Simulation summary

Formula & Symmetry & Functional & Conduction-band density-of-states effective mass [m0] & Effective density of states at the conduction band edge at 300 K [cm⁻³] & E$_{CB2}$ − E$_{CB1}$ [eV] & m$_h$ [m0] & Hole DOS effective mass [m0] & Valence-band effective DOS at 300 K [cm⁻³] \\
\hline
C$_{12}$H$_{19}$N$_3$O$_3$ & P2$_1$ & r²SCAN+rVV10 & 9.2 & 7e+20 & 0.00 & 11 & 12 & 1e+21 \\